Calculated properties

## TiW(100) [bcc (100)]/cubic TaN(100) stack
r²SCAN+rVV10 results
work of separation W_sep: 5.45 J m⁻²
minimum interfacial distance: 2.08 Å
work function difference (film minus the substrate): 0.90 eV

## RuAl(110) deposited on Al₂O₃(0001) (corundum type)
r²SCAN+rVV10 with HSE06 band edges results
n-type barrier height: 5.07 eV

## GaN(0001) with a VNi₂Ga overlayer
r2SCAN results
interfacial energy γ: 1.61 J m⁻²

## PdSb₂(111)/NbBO₄(110) stack
r²SCAN+rVV10 results
minimum interfacial distance: 2.15 Å

## GaP/AlAs0.3125P0.6875 on GaP(001)
HSE06 with spin–orbit coupling results
CBM of the second layer relative to the first layer: -0.595 eV
VBM of the first layer relative to the second layer: 0.319 eV
calculated Eg(first layer): 2.218 eV
calculated Eg(second layer): 1.942 eV

## Pm-3m NdCd(100) on Fm-3m CdO(100)
r²SCAN+rVV10 results
minimum interfacial distance: 2.26 Å
interface dipole potential: -0.40 eV

## Imma Zn2SnO4(101) [spinel (111)] on Pmc21 InGaN2(100) [wurtzite (11-20)]
r²SCAN+rVV10 with HSE06 band edges results
VBM of the film relative to the substrate: -1.50 eV
CBM of the film relative to the substrate: -0.28 eV

## Pd(111) on Mo-ended Mo2B(001) (CuAl2 structure)
r²SCAN+rVV10 results
work of separation W_sep: 5.27 J m⁻²
work of adhesion (lesser of the work of separation and twice the metal surface energy): 3.78 J m⁻²
contact angle θ: 0 deg
vertical distance across the interface: 2.18 Å

## P63/mmc V2GaC(0001) on F-43m SiC(110)
r²SCAN+rVV10 results
minimum interfacial distance: 2.09 Å
interface dipole potential: 0.05 eV

## AlN(0001̄) with an AuZn overlayer
r2SCAN results
interfacial energy γ: 1.34 J m⁻²

## ML GaTe on a Co(101̄0) electrode
r²SCAN+rVV10 results
ideal work of separation (unrelaxed): 1.038 J m⁻²
out-of-plane spacing between the 2D layer and the electrode: 2.257 Å
work function Φ of the contact: 4.819 eV
change in vacuum level upon adsorption of the 2D material: -0.650 eV

## TiP₂S₆(110)/InSe(0001) (P6₃/mmc) stack
r²SCAN+rVV10 results
work of separation W_sep: 0.15 J m⁻²
minimum interfacial distance: 3.51 Å
interface dipole potential: 0.15 eV